First-principles data

Crystal & Case & Theory & Remark & Result \\
\hline
three-coordinated Si dangling-bond site (all three neighbours O) near the interface of SiO$_2$ on a Si(001) substrate, interface model 4 & 3.3 Å into the amorphous SiO2 from interface 1, total charge 0, reaction: Si• + HF → Si-F + H & RPBE + transition-state theory with a kT/h prefactor & one path at one site in one model; the released atom ends up bonded, not free; the reactants have a lower arrangement; not checked against measurements & lg(k$_f$/s⁻¹), ZPE-corrected, at 125 °C 7.5; lg(k$_f$/s⁻¹), ZPE-corrected, at 400 °C 10.0 \\
Si₂Ge-back-bonded Ge dangling bond near the interface of SiO$_2$ with strain-free Si$_{0.5}$Ge$_{0.5}$(001) & 0.9 Å into the Si0.5Ge0.5 from interface 1, total charge 0, reaction: Ge-H + H′2 → Ge-H′ + HH′ & HISS + transition-state theory with a kT/h prefactor & one path at one site in one model; HSE06 and r2SCAN have different tops; the same calculation in HSE06 missed its lab check & lg(k$_f$/s⁻¹), ZPE-corrected, at 125 °C -25.4; lg(k$_f$/s⁻¹), ZPE-corrected, at 400 °C -9.5; zero-point-corrected log10 of the reverse reaction rate in s⁻¹ at 125 °C -25.4; zero-point-corrected log10 of the reverse reaction rate in s⁻¹ at 400 °C -9.5 \\
Si₂Ge-back-bonded Ge dangling bond near the interface of SiO$_2$ with strain-free Si$_{0.75}$Ge$_{0.25}$(001) & 1.4 Å into the Si0.75Ge0.25 from interface 1, total charge 0, reaction: Ge• + HF → Ge-F + H & HSE06 + transition-state theory with a kT/h prefactor & one path at one site in one model; the released atom ends up bonded, not free; not checked against measurements & lg(k$_f$/s⁻¹), ZPE-corrected, at 125 °C -6.8; lg(k$_f$/s⁻¹), ZPE-corrected, at 400 °C 1.5; zero-point-corrected log10 of the reverse reaction rate in s⁻¹ at 125 °C 0.6; zero-point-corrected log10 of the reverse reaction rate in s⁻¹ at 400 °C 5.9 \\
vacant O site near the interface of orthorhombic-phase HfO$_2$(100) on amorphous SiO$_2$ & 5.0 Å into the amorphous SiO2 from interface 1, total charge 0, reaction: Si-Si + H2 → Si-H + H-Si & RPBE + transition-state theory with a kT/h prefactor & one path at one site in one model; may include a change elsewhere in the stack; not checked against measurements & lg(k$_f$/s⁻¹), ZPE-corrected, at 125 °C -15.0; lg(k$_f$/s⁻¹), ZPE-corrected, at 400 °C -3.4; zero-point-corrected log10 of the reverse reaction rate in s⁻¹ at 125 °C -20.9; zero-point-corrected log10 of the reverse reaction rate in s⁻¹ at 400 °C -6.8 \\
Ge dangling bond backed by two Ge atoms and one Si atom near the interface of SiO$_2$ on Si$_{0.25}$Ge$_{0.75}$(001) at its own lattice constant & 0.5 Å into the Si0.25Ge0.75 from interface 2, total charge 0, reaction: Ge• + NH3 → Ge-NH2 + H & HSE06 + transition-state theory with a kT/h prefactor & one path at one site in one model; the bonds that change differ from those named; the released atom ends up bonded, not free; an end point may not be fully relaxed; the reactants have a lower arrangement; not checked against measurements & lg(k$_f$/s⁻¹), ZPE-corrected, at 125 °C 1.8; lg(k$_f$/s⁻¹), ZPE-corrected, at 400 °C 6.5 \\